formula; symmetry; system; functional; remark; energy relative to the Pm-3m phase [meV/atom]
Pd3Al intermetallic; Fm-3m, #225; -; RPA@r2SCAN; -; 24.08
CsMgF3; Pm-3m; started as I4/mcm; PET-MAD-S 1.6 (machine-learned potential); -; 0.00
CdAg3 intermetallic; Cmcm, #63; -; HSE; doubtful: it includes the strain energy of another functional's geometry; 9.70